Computed values

compound & theory & remark & energy of formation from CH₄(g) and H₂(g) [eV] \\
\hline
CH₂CHCHCH* on Ru(10-15) & rev-vdW-DF2 & this method missed its lab check & 2.52 \\